Crystal & Symmetry & Case & lab value & Functional & Ionization potential [eV] \\
\hline
wurtzite HgS & P63mc & (11-20) surface & HgS (phase not stated): ionisation energy 5.9 eV (photoelectric threshold) & r2SCAN+rVV10 & 5.45 \\